DFT results

amorphous SiO2 with 4.1 OH per nm², band of the antisymmetric Si-O stretch of O bonded to two Si (one mode per cell) at the reacting site after the step O-H* + SiMe3(OMe) → O-SiMe2(OMe)* + CH4, 1.5 nm² cell | rev-vdW-DF2 (remark: one small patch, and a learned potential made the glass; the product may have lower forms) | mean bond distance of the stretching bonds: 1.633 angstrom